Q: What does r²SCAN+rVV10 give for a surface Al atom (bonded to 3 N, and to C of the adsorbate; 0.1 Å above the adsorbate-free surface's top heavy atom) beside intact adsorbed GaMe3 on bare, unpassivated (10-10) AlN (coverage 1.08 per nm²) (remark: partly dissociated, with a bond stretched by over 18%; at best metastable, as a reacted form is lower)?
A: The shortest Al-N bond distance is 1.82 Å, the largest bond length d(Al–N) is 1.93 Å and the interatomic distance of the Al-C bond (substrate to adsorbate) is 2.06 Å.

Task: estimate the r²SCAN+rVV10 result for an Al atom (bonded to 3 N, and to O of the surface) of intact adsorbed Al(NMe2)3 on non-crystalline Al2O3 carrying 7.2 OH per nm² of surface (coverage 0.90 per nm²) (remark: one small patch, and a learned potential made the glass; the surface is metastable, as it has a lower form; at best metastable, as a reacted form is lower; a bond of the surface opens).
Answer: shortest Al-N bond distance 1.81 Å, largest bond length d(Al–N) 2.01 Å, distance from adsorbate Al to the bonded surface O atom 1.87 Å and height above the topmost non-hydrogen atom of the adsorbate-free surface 1.0 Å